{"formula": "Ti₂PbCaO₆", "sg": "Pmm2", "case": "-0.75% uniaxial strain along [010]", "xc": "DFT (LDA)", "calculated band gap [eV]": 2.23}